Relaxed structures from a DFT study of these cases:
- a regular Si-Si bond with added F near the interface of SiO2 on Si0.75Ge0.25(001) strained to Si
- a regular Si-Si bond near the interface of SiO2 on Si0.75Ge0.25(001) strained to Si

They can include metastable forms and reference structures, such as a clean host or a free molecule. Learned potentials proposed many of the starting structures, and made any amorphous part.

A periodic cell (FGe20H6O69Si113, charge -1), relaxed in r2SCAN:
209
Lattice="10.8886 0 0 0 10.8886 0 0.5327 0.1803 30.2467" pbc="T T T"
O 2.816 8.209 0.135
O 8.324 2.716 0.248
Si 4.424 4.118 0.64
Si 1.659 7.118 0.593
Si 3.942 9.331 0.606
Si 1.286 1.306 0.703
Si 9.156 9.115 0.744
Si 7.254 1.57 0.772
Si 9.432 3.789 0.845
Si 7.462 7.39 0.754
Si 2.817 5.42 1.829
Si 5.582 8.213 1.925
Si 2.829 0.05 1.951
Si 8.317 5.534 1.969
Si 0.104 8.213 1.97
Si 5.69 2.775 2.063
Si 8.3 10.855 2.096
Si 0.042 2.615 2.176
Si 4.206 6.782 3.245
Si 4.213 1.407 3.317
Si 1.502 4.079 3.305
Si 1.478 9.567 3.337
Si 7.002 4.159 3.403
Si 9.702 6.812 3.371
Si 6.851 9.556 3.397
Si 9.616 1.283 3.522
Si 2.872 8.176 4.644
Si 2.872 2.765 4.697
Ge 5.529 5.455 4.739
Si 8.293 8.19 4.699
Si 8.311 2.759 4.781
Ge 0.14 5.414 4.751
Ge 0.129 10.826 4.839
Ge 5.505 10.913 4.779
Ge 1.522 1.405 6.145
Si 4.184 4.08 6.144
Ge 1.533 6.838 6.119
Ge 6.944 6.845 6.138
Si 4.154 9.502 6.132
Ge 6.924 1.41 6.169
Si 9.664 4.063 6.174
Si 9.605 9.478 6.178
Si 5.537 2.757 7.538
Si 2.862 5.445 7.528
Si 8.301 5.432 7.514
Si 5.542 8.196 7.52
Si 10.993 8.151 7.519
Si 2.843 10.876 7.522
Si 8.285 10.882 7.535
Si 11.013 2.728 7.552
Si 4.184 1.378 8.869
Si 9.63 1.366 8.898
Si 1.507 4.074 8.89
Si 6.94 4.083 8.882
Si 4.199 6.828 8.892
Si 9.646 6.789 8.88
Si 1.465 9.517 8.866
Si 6.913 9.532 8.893
Si 2.838 8.201 10.244
Si 8.286 8.155 10.223
Si 2.869 2.732 10.262
Si 8.29 2.741 10.268
Ge 5.565 5.436 10.274
Ge 10.998 5.404 10.276
Ge 10.975 10.849 10.279
Ge 5.526 10.908 10.272
Si 9.588 9.466 11.649
Ge 1.507 1.361 11.66
Ge 6.91 1.409 11.701
Si 4.212 4.062 11.675
Si 9.634 4.053 11.687
Ge 1.508 6.816 11.663
Ge 6.96 6.819 11.696
Si 4.148 9.553 11.659
Si 10.999 2.693 13.03
Si 2.909 5.446 13.035
Si 10.93 8.108 13.021
Si 5.537 8.234 12.984
Si 8.229 10.814 13.006
Si 5.537 2.774 13.135
Si 8.326 5.416 13.091
Si 2.826 10.88 13.101
Si 9.627 1.249 14.299
Si 1.515 4.074 14.326
Si 1.394 9.452 14.345
Si 4.264 6.878 14.37
Si 6.868 9.502 14.421
Si 4.159 1.395 14.488
Si 6.971 4.111 14.501
Si 9.603 6.817 14.492
Si 8.335 2.592 15.712
Si 2.776 8.135 15.695
Si 10.889 10.724 15.704
Si 3.032 3.01 15.79
Ge 11.046 5.385 15.772
Ge 5.809 5.759 15.833
Si 8.333 8.309 15.811
Ge 5.514 10.893 15.857
O 1.055 0.813 16.51
Si 10.052 3.573 16.944
Si 4.215 4.594 16.985
Si 1.782 6.52 17.088
Si 3.97 9.542 17.096
Si 7.208 1.09 17.151
O 2.364 2.711 17.294
Si 9.496 9.796 17.352
Si 0.88 2.08 17.503
Ge 7.041 7.15 17.482
O 3.028 5.573 17.572
O 8.149 10.749 17.631
H 3.059 10.44 17.86
O 4.971 3.913 18.255
H 9.594 3.973 18.282
O 9.661 8.399 18.265
O 1.082 7.073 18.449
O 6.707 1.93 18.466
F 10.399 10.602 18.502
Si 5.39 8.491 18.598
O 0.691 1.793 19.07
Si 6.225 3.344 19.084
O 7.472 4.381 19.17
Si 10.571 7.436 19.169
Si 8.022 5.904 19.384
O 9.651 6.1 19.369
O 5.911 9.816 19.45
O 4.785 7.477 19.762
Si 10.939 1.312 20.459
O 9.311 1.18 20.645
O 5.681 3.115 20.576
O 11.005 8.111 20.581
O 7.677 6.304 20.941
Si 5.611 10.386 20.937
O 0.688 10.775 20.934
O 4.6 0.752 21.02
O 3.126 2.866 21.328
O 0.469 2.518 21.442
Si 4.559 7.637 21.36
Si 4.621 2.305 21.476
Si 10.899 9.423 21.513
O 7.007 10.909 21.547
O 3.034 7.207 21.703
Si 8.578 0.249 21.76
O 1.546 4.91 21.79
O 4.913 9.172 21.77
O 9.315 9.696 21.765
Si 1.729 3.295 22.042
O 5.507 6.673 22.243
Si 7.003 6.095 22.393
Si 2.341 6.056 22.602
O 6.975 4.531 22.841
O 0.734 9.134 22.928
O 5.182 2.511 22.992
O 8.761 0.928 23.218
O 3.506 5.246 23.388
O 1.688 2.857 23.592
O 7.733 6.94 23.576
O 1.402 6.73 23.726
Si 6.204 3.473 23.802
H 2.198 3.34 24.247
Si 0.667 8.1 24.154
O 10.037 7.743 24.507
O 7.228 2.534 24.626
Si 8.14 1.199 24.671
O 5.38 4.333 24.906
Si 3.988 5.139 24.911
Si 8.592 7.207 24.917
O 7.253 10.796 25.142
O 4.15 6.606 25.547
O 1.362 8.742 25.45
O 2.815 4.281 25.64
O 9.381 1.47 25.68
O 8.727 5.801 25.731
O 7.95 8.342 25.895
O 5.45 8.888 25.989
H 2.876 10.649 26.134
Si 6.922 9.569 26.152
O 0.78 2.745 26.435
Si 2.155 9.479 26.644
Si 4.567 7.698 26.663
Si 10.169 2.254 26.845
Si 2.067 3.6 26.898
O 9.336 3.605 27.207
Si 8.972 5.189 27.207
O 3.23 8.399 27.253
O 3.14 2.62 27.601
O 5.295 4.186 27.661
O 6.981 10.206 27.652
O 5.405 6.874 27.795
O 1.095 9.972 27.77
O 1.673 4.802 27.892
O 10.2 6.024 27.893
O 5.414 1.47 27.955
O 10.331 1.189 28.065
O 7.612 5.389 28.055
Si 4.601 2.835 28.253
Si 6.032 5.478 28.34
Si 6.18 0.247 28.709
Si 0.577 5.558 28.799
Si 11.024 10.79 28.781
O 9.928 9.769 29.412
O 1.346 6.785 29.517
O 5.11 10.207 29.503
H 7.724 7.337 29.563
O 7.226 0.942 29.716
O 4.463 3.116 29.843
O 10.895 4.492 29.86
O 5.785 5.38 29.946
H 2.359 2.458 29.995
O 0.97 0.393 30.069

A periodic cell (FGe20H6O69Si113, net moment 1 μB), relaxed in r2SCAN:
209
Lattice="10.8886 0 0 0 10.8886 0 0.5327 0.1803 30.2467" pbc="T T T"
O 2.817 8.212 0.13
O 8.331 2.729 0.241
Si 4.414 4.124 0.649
Si 1.654 7.122 0.574
Si 3.936 9.336 0.608
Si 1.275 1.311 0.704
Si 7.459 7.391 0.743
Si 9.149 9.114 0.734
Si 7.257 1.585 0.758
Si 9.44 3.799 0.836
Si 2.813 5.433 1.823
Si 2.828 0.059 1.945
Si 5.586 8.222 1.917
Si 8.325 5.544 1.959
Si 0.106 8.222 1.951
Si 5.699 2.785 2.056
Si 8.304 10.866 2.075
Si 0.053 2.636 2.174
Si 4.212 6.791 3.231
Si 4.224 1.415 3.301
Si 1.512 4.095 3.301
Si 1.482 9.571 3.322
Si 7.014 4.168 3.39
Si 9.715 6.823 3.356
Si 6.863 9.569 3.38
Si 9.623 1.292 3.501
Si 2.885 8.188 4.626
Si 2.893 2.779 4.68
Ge 0.155 5.432 4.739
Ge 5.544 5.468 4.719
Si 8.316 8.212 4.678
Ge 5.522 0.038 4.761
Si 8.328 2.771 4.762
Ge 0.139 10.838 4.815
Ge 1.539 1.413 6.111
Ge 6.945 1.422 6.149
Si 4.208 4.092 6.127
Ge 1.556 6.85 6.104
Ge 6.968 6.864 6.102
Si 4.173 9.513 6.107
Si 9.683 4.075 6.151
Si 9.631 9.495 6.165
Si 0.154 2.741 7.517
Si 5.567 2.773 7.519
Si 2.891 5.46 7.51
Si 8.325 5.458 7.475
Si 0.14 8.171 7.503
Si 5.573 8.212 7.485
Si 2.861 10.891 7.486
Si 8.313 10.903 7.517
Si 4.197 1.39 8.828
Si 6.973 4.117 8.845
Si 9.673 6.807 8.846
Si 9.669 1.39 8.874
Si 1.534 4.08 8.858
Si 4.245 6.842 8.86
Si 1.512 9.531 8.85
Si 6.941 9.545 8.861
Si 2.899 2.745 10.232
Si 8.342 2.801 10.221
Ge 11.033 5.423 10.23
Si 2.911 8.219 10.218
Si 8.312 8.166 10.19
Ge 5.541 10.923 10.219
Ge 11.016 10.866 10.249
Ge 5.599 5.452 10.255
Ge 1.554 1.368 11.636
Ge 6.914 1.478 11.583
Si 4.239 4.077 11.646
Ge 1.579 6.808 11.595
Si 9.622 9.477 11.6
Si 9.68 4.102 11.671
Ge 7.001 6.83 11.68
Si 4.224 9.558 11.654
Si 11.016 8.107 12.928
Si 8.227 10.896 12.851
Si 11.062 2.738 12.986
Si 2.952 5.452 13.021
Si 5.611 8.236 13.009
Si 5.587 2.807 13.087
Si 8.366 5.455 13.101
Si 2.895 10.89 13.071
Si 9.601 1.325 14.155
Si 1.574 4.075 14.334
Si 1.46 9.444 14.281
Si 4.255 1.397 14.437
Si 4.29 6.882 14.375
Si 6.964 9.608 14.353
Si 6.999 4.13 14.494
Si 9.741 6.827 14.453
Si 10.575 10.479 15.368
Si 8.839 8.754 15.487
Si 8.326 2.563 15.678
Si 2.748 8.085 15.69
Si 2.979 2.835 15.787
Ge 11.076 5.335 15.806
Ge 5.797 5.737 15.866
Ge 5.56 10.872 15.861
O 11.037 0.23 16.803
O 2.105 2.006 16.925
Si 10.041 3.496 16.926
Si 4.188 4.467 17.046
Si 3.894 9.575 17.019
Si 1.787 6.464 17.145
Si 7.245 1.07 17.172
Si 0.577 1.684 17.391
O 3 5.46 17.597
Ge 6.839 7.184 17.698
H 2.959 10.538 17.657
O 8.229 10.758 17.714
Si 8.562 9.158 17.902
O 10.108 8.697 18.222
O 4.967 3.853 18.336
H 9.606 3.891 18.28
O 6.788 1.953 18.464
O 1.143 6.985 18.547
Si 5.125 8.559 18.68
O 0.492 1.467 18.978
Si 6.261 3.321 19.146
O 7.47 4.407 19.219
O 9.56 6.268 19.22
Si 10.641 7.496 19.19
Si 7.969 5.949 19.47
F 8.047 8.979 19.451
O 5.579 9.917 19.492
O 4.496 7.545 19.806
Si 10.904 1.209 20.48
O 5.747 3.009 20.63
O 9.287 1.064 20.682
O 10.96 8.062 20.669
O 0.658 10.684 20.973
O 7.78 6.271 21.057
Si 5.516 10.365 21.05
O 4.541 0.739 21.254
O 0.525 2.492 21.294
O 3.163 2.935 21.306
Si 4.452 7.615 21.43
O 6.985 10.793 21.538
Si 4.625 2.321 21.566
Si 10.887 9.359 21.637
Si 8.534 0.182 21.832
O 1.497 4.889 21.819
O 2.944 7.216 21.844
O 4.889 9.113 21.88
Si 1.732 3.275 22.002
O 9.329 9.668 21.97
O 5.462 6.572 22.129
Si 6.966 6.08 22.443
Si 2.27 6.012 22.686
O 6.983 4.523 22.902
O 0.785 9.061 23.011
O 5.14 2.581 23.08
O 8.645 0.986 23.227
O 3.472 5.215 23.421
O 1.66 2.763 23.527
O 7.568 6.975 23.655
O 1.314 6.627 23.828
Si 6.191 3.508 23.891
H 2.16 3.215 24.215
Si 0.606 8.021 24.231
O 9.939 7.722 24.443
Si 8.083 1.206 24.715
O 7.18 2.548 24.728
Si 8.516 7.21 24.947
O 5.383 4.413 24.965
Si 3.945 5.132 24.952
O 7.207 10.787 25.149
O 2.799 4.203 25.63
O 4.041 6.607 25.584
O 1.234 8.62 25.577
O 9.349 1.448 25.695
O 8.683 5.798 25.74
O 7.935 8.352 25.948
O 5.424 8.866 25.982
H 2.777 10.583 26.007
Si 6.883 9.565 26.17
O 0.75 2.719 26.432
Si 4.525 7.699 26.678
Si 2.1 9.456 26.656
Si 10.136 2.246 26.856
Si 2.031 3.576 26.903
O 9.313 3.605 27.204
Si 8.939 5.185 27.215
O 3.214 8.433 27.284
O 3.091 2.611 27.644
O 5.238 4.191 27.677
O 6.944 10.214 27.66
O 1.635 4.816 27.847
O 5.378 6.872 27.794
O 1.108 10.027 27.8
O 10.161 6.028 27.903
O 5.382 1.481 27.96
O 10.296 1.2 28.09
O 7.576 5.372 28.059
Si 4.56 2.836 28.275
Si 5.997 5.475 28.344
Si 6.157 0.266 28.714
Si 0.56 5.567 28.783
Si 11 10.806 28.801
O 9.912 9.757 29.4
O 1.344 6.789 29.496
O 5.096 10.226 29.515
H 7.72 7.332 29.554
O 7.215 0.966 29.705
O 4.443 3.113 29.868
O 10.908 4.495 29.853
H 2.337 2.437 29.967
O 5.763 5.389 29.952
O 0.909 0.403 30.116

A periodic cell (FGe20H6O69Si113, net moment 1 μB), relaxed in r2SCAN:
209
Lattice="10.8886 0 0 0 10.8886 0 0.5327 0.1803 30.2467" pbc="T T T"
O 2.827 8.212 0.148
O 8.338 2.724 0.246
Si 4.418 4.122 0.631
Si 1.669 7.117 0.589
Si 3.95 9.333 0.624
Si 1.292 1.297 0.704
Si 9.158 9.111 0.747
Si 7.264 1.576 0.756
Si 9.448 3.795 0.839
Si 7.464 7.391 0.758
Si 2.826 5.428 1.835
Si 5.594 8.22 1.938
Si 2.842 0.059 1.961
Si 5.698 2.782 2.049
Si 8.331 5.54 1.969
Si 0.112 8.216 1.965
Si 8.307 10.864 2.088
Si 0.06 2.626 2.172
Si 4.215 6.791 3.249
Si 4.229 1.421 3.319
Si 1.514 4.09 3.311
Si 1.487 9.573 3.334
Si 7.011 4.166 3.394
Si 9.715 6.823 3.373
Si 6.867 9.569 3.402
Si 9.625 1.297 3.51
Si 2.886 8.192 4.645
Si 2.891 2.781 4.702
Ge 5.545 5.467 4.734
Si 8.314 8.209 4.705
Ge 5.525 0.042 4.783
Si 8.326 2.775 4.774
Ge 0.156 5.431 4.756
Ge 0.141 10.844 4.825
Ge 1.532 1.417 6.138
Si 4.204 4.102 6.148
Ge 1.551 6.858 6.123
Ge 6.958 6.86 6.133
Si 4.17 9.52 6.132
Ge 6.946 1.431 6.171
Si 9.676 4.081 6.172
Si 9.632 9.507 6.178
Si 0.143 2.748 7.547
Si 5.563 2.783 7.54
Si 2.886 5.472 7.534
Si 8.316 5.455 7.51
Si 0.135 8.188 7.521
Si 5.562 8.214 7.518
Si 2.858 10.897 7.517
Si 8.317 10.912 7.538
Si 4.193 1.409 8.855
Si 9.658 1.399 8.913
Si 1.526 4.096 8.882
Si 6.963 4.11 8.892
Si 9.66 6.832 8.858
Si 4.226 6.854 8.906
Si 1.504 9.539 8.885
Si 6.939 9.556 8.877
Ge 11.016 5.453 10.236
Si 8.304 8.183 10.218
Ge 5.542 10.935 10.233
Si 2.896 2.769 10.261
Si 8.315 2.78 10.285
Ge 5.589 5.461 10.293
Si 2.885 8.229 10.277
Ge 11.018 10.886 10.288
Si 9.616 9.498 11.63
Ge 1.557 1.399 11.673
Ge 6.887 1.441 11.674
Si 4.228 4.093 11.696
Si 9.663 4.138 11.673
Ge 1.534 6.814 11.654
Ge 6.984 6.853 11.71
Si 4.224 9.594 11.677
Si 8.219 10.847 12.945
Si 11.056 2.802 12.982
Si 10.967 8.131 12.985
Si 5.586 8.259 13.038
Si 2.925 5.466 13.071
Si 8.34 5.464 13.122
Si 2.922 10.938 13.11
Si 5.549 2.802 13.158
Si 9.554 1.422 14.117
Si 1.481 9.465 14.253
Si 1.564 4.08 14.394
Si 4.252 6.926 14.409
Si 6.958 4.155 14.526
Si 9.691 6.835 14.496
Si 6.949 9.549 14.455
Si 4.227 1.433 14.582
Si 10.876 10.86 15.276
Si 8.361 2.652 15.705
Si 2.768 8.194 15.748
Ge 11.093 5.417 15.805
Si 3.009 2.98 15.938
Ge 5.74 5.753 15.879
Si 8.37 8.257 15.852
Ge 5.623 10.901 15.927
O 0.906 0.94 16.22
Si 10.047 3.644 16.967
Si 4.144 4.629 17.116
Si 3.995 9.602 17.124
Si 7.355 1.117 17.182
Si 1.733 6.609 17.167
Si 0.749 2.014 17.419
O 2.281 2.573 17.405
Ge 7.002 7.133 17.517
Si 9.374 9.563 17.476
F 10.975 9.818 17.476
O 2.958 5.636 17.696
O 8.483 10.914 17.733
H 3.108 10.555 17.85
H 9.568 4.004 18.308
O 6.767 1.964 18.449
O 4.949 3.939 18.357
O 0.907 7.244 18.43
Si 5.378 8.515 18.632
O 11.196 1.279 18.786
O 9.423 8.634 18.835
Si 6.241 3.342 19.119
O 7.471 4.396 19.193
Si 7.986 5.919 19.434
O 9.613 6.12 19.385
Si 10.484 7.492 19.351
O 5.95 9.809 19.492
O 4.769 7.478 19.763
Si 10.889 1.181 20.361
O 5.763 3.043 20.614
O 9.293 1.09 20.701
O 11.021 8.002 20.791
O 0.657 10.676 20.902
O 0.605 2.511 21.018
O 7.658 6.309 20.987
Si 5.622 10.351 20.992
O 4.618 0.723 21.057
O 3.195 2.888 21.298
Si 4.529 7.61 21.368
Si 4.662 2.278 21.505
Si 10.917 9.377 21.649
O 7.014 10.828 21.634
O 1.539 4.903 21.664
O 2.996 7.201 21.68
O 4.893 9.136 21.789
Si 8.576 0.202 21.865
Si 1.729 3.285 21.867
O 9.345 9.668 21.932
O 5.458 6.621 22.235
Si 6.961 6.077 22.433
Si 2.292 6.03 22.549
O 6.96 4.511 22.867
O 5.186 2.482 23.026
O 0.802 9.17 23.048
O 8.737 0.973 23.27
O 3.443 5.216 23.348
O 1.496 2.806 23.388
O 7.648 6.936 23.622
O 1.326 6.676 23.665
Si 6.183 3.467 23.844
H 1.957 3.246 24.11
Si 0.644 8.04 24.194
O 9.984 7.726 24.435
Si 8.101 1.203 24.73
O 7.196 2.545 24.697
O 5.323 4.348 24.898
Si 3.911 5.119 24.881
Si 8.562 7.2 24.931
O 7.212 10.785 25.144
O 4.053 6.583 25.537
O 2.74 4.223 25.565
O 1.3 8.555 25.56
O 9.334 1.444 25.747
O 8.728 5.798 25.742
O 7.957 8.347 25.914
O 5.443 8.838 25.946
H 2.785 10.56 26.012
Si 6.895 9.55 26.152
O 0.761 2.705 26.415
Si 4.544 7.667 26.638
Si 2.123 9.418 26.653
Si 10.156 2.242 26.879
Si 2.04 3.578 26.868
O 9.349 3.61 27.229
Si 8.975 5.192 27.223
O 3.248 8.404 27.274
O 3.13 2.624 27.579
O 6.941 10.187 27.649
O 5.303 4.163 27.651
O 5.401 6.842 27.75
O 1.651 4.795 27.846
O 1.107 9.977 27.785
O 10.196 6.037 27.906
O 5.39 1.459 27.961
O 10.344 1.195 28.108
O 7.612 5.383 28.064
Si 4.584 2.83 28.249
Si 6.028 5.461 28.326
Si 6.171 0.246 28.713
Si 0.587 5.558 28.787
Si 11.031 10.78 28.803
O 9.928 9.754 29.413
O 1.378 6.773 29.503
O 5.116 10.214 29.53
H 7.717 7.339 29.569
O 7.237 0.952 29.694
O 4.438 3.125 29.837
O 10.917 4.493 29.856
O 5.768 5.384 29.932
H 2.345 2.426 29.962
O 0.966 0.361 30.108

A periodic cell (FGe20H6O69Si113, charge +1), relaxed in r2SCAN:
209
Lattice="10.8886 0 0 0 10.8886 0 0.5327 0.1803 30.2467" pbc="T T T"
O 2.807 8.198 0.144
O 8.324 2.711 0.248
Si 4.403 4.107 0.641
Si 1.645 7.105 0.58
Si 3.928 9.321 0.614
Si 1.265 1.299 0.712
Si 7.442 7.378 0.744
Si 9.133 9.102 0.73
Si 7.247 1.569 0.762
Si 9.434 3.786 0.83
Si 2.801 5.414 1.827
Si 5.572 8.203 1.927
Si 2.814 0.041 1.952
Si 8.309 5.527 1.957
Si 0.086 8.203 1.951
Si 5.681 2.767 2.055
Si 8.287 10.847 2.081
Si 0.04 2.624 2.18
Si 4.194 6.771 3.237
Si 4.206 1.399 3.308
Si 1.497 4.08 3.309
Si 1.46 9.551 3.324
Si 6.995 4.151 3.389
Si 9.693 6.807 3.359
Si 6.845 9.551 3.39
Si 9.605 1.274 3.503
Si 2.86 8.166 4.629
Si 2.87 2.758 4.688
Ge 0.13 5.412 4.744
Ge 5.52 5.443 4.724
Si 8.291 8.188 4.689
Si 8.302 2.75 4.763
Ge 0.112 10.813 4.821
Ge 5.497 10.906 4.769
Ge 1.51 1.389 6.115
Si 4.182 4.071 6.138
Ge 1.528 6.83 6.11
Ge 6.937 6.837 6.112
Si 4.143 9.492 6.112
Ge 6.919 1.403 6.155
Si 9.655 4.052 6.154
Si 9.6 9.471 6.179
Si 5.536 2.748 7.53
Si 11.008 2.712 7.521
Si 2.857 5.438 7.519
Si 8.291 5.425 7.484
Si 10.997 8.142 7.515
Si 5.535 8.185 7.492
Si 2.826 10.863 7.493
Si 8.278 10.881 7.529
Si 4.16 1.363 8.834
Si 9.636 1.365 8.887
Si 1.498 4.05 8.861
Si 6.941 4.086 8.864
Si 4.204 6.821 8.876
Si 9.635 6.774 8.854
Si 1.475 9.505 8.863
Si 6.897 9.519 8.867
Si 2.86 2.718 10.236
Si 8.303 2.76 10.244
Ge 10.986 5.376 10.239
Si 8.274 8.141 10.189
Si 2.859 8.191 10.241
Ge 5.487 10.888 10.23
Ge 5.564 5.431 10.263
Ge 10.978 10.838 10.265
Ge 1.516 1.343 11.65
Ge 6.872 1.421 11.596
Si 4.2 4.05 11.643
Ge 1.515 6.769 11.604
Si 9.577 9.445 11.609
Si 9.64 4.059 11.7
Ge 6.965 6.817 11.684
Si 4.166 9.534 11.68
Si 10.945 8.062 12.945
Si 8.174 10.834 12.88
Si 11.025 2.687 13.023
Si 2.897 5.416 13.012
Si 5.568 8.216 13.018
Si 5.543 2.766 13.074
Si 8.325 5.439 13.105
Si 2.835 10.874 13.108
Si 9.525 1.272 14.186
Si 4.231 6.856 14.343
Si 1.39 9.379 14.295
Si 1.535 4.053 14.35
Si 6.895 9.577 14.409
Si 4.226 1.382 14.457
Si 6.953 4.099 14.454
Si 9.698 6.781 14.501
Si 10.538 10.451 15.421
Si 8.304 2.599 15.673
Si 2.735 8.073 15.69
Si 8.593 8.547 15.69
Si 2.966 2.84 15.794
Ge 11.066 5.326 15.841
Ge 5.742 5.693 15.792
Ge 5.545 10.892 15.91
O 11.102 0.24 16.784
Si 10.03 3.49 16.946
O 2.118 2.033 16.965
Si 3.858 9.581 17.023
Si 4.167 4.469 17.054
Si 7.247 1.153 17.187
Si 1.788 6.473 17.153
Si 0.59 1.699 17.409
Ge 6.855 7.169 17.509
O 2.99 5.462 17.611
H 2.914 10.512 17.693
O 8.359 10.94 17.738
Si 8.791 9.396 17.924
O 4.967 3.882 18.334
H 9.594 3.87 18.305
O 10.273 8.898 18.338
O 6.798 2.012 18.49
O 1.185 7.043 18.553
Si 5.195 8.607 18.611
O 0.488 1.444 18.981
Si 6.276 3.396 19.144
O 7.474 4.502 19.138
O 9.585 6.409 19.151
Si 10.72 7.586 19.231
F 8.035 8.975 19.285
Si 8.008 6.028 19.404
O 5.634 9.97 19.413
O 4.718 7.516 19.741
Si 10.934 1.237 20.502
O 5.788 3.123 20.639
O 9.318 1.089 20.698
O 11.036 8.082 20.728
O 7.791 6.324 20.987
Si 5.551 10.413 20.98
O 0.698 10.722 21.007
O 4.613 0.812 21.171
O 0.564 2.543 21.261
O 3.202 2.975 21.29
Si 4.536 7.633 21.367
Si 4.671 2.382 21.549
O 7.027 10.787 21.481
O 3.021 7.207 21.721
Si 10.933 9.399 21.681
Si 8.559 0.194 21.835
O 1.537 4.93 21.791
O 4.887 9.164 21.777
O 9.357 9.676 21.944
Si 1.77 3.318 21.986
O 5.532 6.643 22.145
Si 7.032 6.119 22.419
Si 2.339 6.053 22.634
O 7.026 4.563 22.88
O 5.19 2.61 23.063
O 0.809 9.135 23.065
O 8.644 0.978 23.233
O 3.523 5.251 23.392
O 1.687 2.797 23.502
O 7.681 7.003 23.607
O 1.407 6.7 23.771
Si 6.234 3.548 23.878
H 2.17 3.243 24.206
Si 0.672 8.051 24.256
O 10.022 7.7 24.487
Si 8.089 1.22 24.725
O 7.219 2.586 24.714
O 5.412 4.446 24.945
Si 3.965 5.152 24.937
Si 8.57 7.223 24.946
O 7.192 10.818 25.161
O 2.815 4.214 25.601
O 4.041 6.617 25.59
O 1.311 8.627 25.601
O 9.364 1.442 25.693
O 8.676 5.81 25.745
O 7.974 8.387 25.91
O 5.452 8.849 25.969
H 2.815 10.611 26.077
Si 6.897 9.572 26.165
O 0.766 2.72 26.404
Si 4.552 7.695 26.686
Si 2.147 9.466 26.703
Si 10.159 2.244 26.847
Si 2.046 3.579 26.878
O 9.332 3.602 27.19
Si 8.948 5.18 27.213
O 3.264 8.442 27.321
O 3.104 2.61 27.614
O 5.26 4.172 27.67
O 6.946 10.197 27.665
O 1.642 4.806 27.836
O 5.408 6.855 27.786
O 1.127 10.007 27.837
O 10.172 6.023 27.896
O 5.379 1.46 27.962
O 10.325 1.197 28.081
O 7.595 5.35 28.074
Si 4.566 2.823 28.264
Si 6.013 5.455 28.344
Si 6.155 0.247 28.718
Si 0.565 5.551 28.777
Si 11.001 10.798 28.811
O 9.898 9.756 29.4
O 1.348 6.768 29.498
O 5.096 10.208 29.525
H 7.695 7.321 29.556
O 7.212 0.949 29.709
O 10.903 4.479 29.846
O 4.43 3.103 29.857
H 2.33 2.415 29.967
O 5.76 5.371 29.952
O 0.885 0.391 30.143
